{"compound": "pristine NiAl(110) against an amorphous SiO2 surface carrying 4.1 OH groups per nm²", "system": "initial uptake of (cyclopentadienyl)tris(dimethylamido)hafnium with no inhibitor, precursor partial pressure 10 Pa", "method": "transition-state theory on r2SCAN+rVV10 (no better than guessing on published processes)", "remark": "this method missed its lab check on sticking probabilities; first steps on ideal surfaces, not a film's selectivity; one patch of a glass that a learned potential made; the limits are for a further step that takes 1 s or no time; the slab has a lower form; this approach missed its lab check on selectivity; uptake on NiAl(110) may be too high", "lower limit of log10 of the uptake rate on NiAl(110) over that on SiO2 (150 °C)": -5.0, "lower limit of log10 of the uptake rate on NiAl(110) over that on SiO2 (250 °C)": -5.6, "lower limit of log10 of the uptake rate on NiAl(110) over that on SiO2 (350 °C)": -5.9, "upper limit of log10 of the uptake rate on NiAl(110) over that on SiO2 (150 °C)": -0.9, "upper limit of log10 of the uptake rate on NiAl(110) over that on SiO2 (250 °C)": -2.6, "upper limit of log10 of the uptake rate on NiAl(110) over that on SiO2 (350 °C)": -3.7}